DFT results

According to r²SCAN ΔSCF on r²SCAN+rVV10 geometries, an F atom (bonded to 3 Hf of the surface) of reacted F2 (split into 2 × F (on Hf)) on fluorinated monoclinic HfO2(001) surface with 7.6 bridging F atoms per nm² (surface concentration Γ = 0.95 nm⁻²) (remark: not checked against measurements; one of several forms of this termination; the surface is metastable, as it has a lower form; other products may be lower) has a F 1s binding energy shift relative to F bonded to F in gas-phase F2 of -5.21 eV, an initial-state component of the F 1s binding-energy shift with respect to F bonded to one other F in the free F2 molecule of -2.14 eV and a final-state contribution to the F 1s core-level shift relative to F bonded to F in gas-phase F2 of -3.07 eV.